Within r2SCAN, Bi4Pt2Rh (#12) is found to have a unscreened plasma energy of free electrons of 4.79 eV, a least unscreened plasma energy over polarisations of 3.80 eV, a lowest plasmon of 16.13 eV, a plasmonic quality −ε1/ε2 at 633 nm of 0.37, a sunlight absorbed by an opaque piece of 34 % and a daylight through a 10 nm film of 23 %. SmTiGe (I4/mmm) was studied in r2SCAN, where its unscreened plasma energy of free electrons equals 2.52 eV, its least unscreened plasma energy over polarisations equals 1.76 eV, its lowest plasmon equals 15.20 eV, its sunlight absorbed by an opaque piece equals 53 %, its daylight through a 10 nm film equals 29 % and its width of hyperbolic range equals 0.00 eV.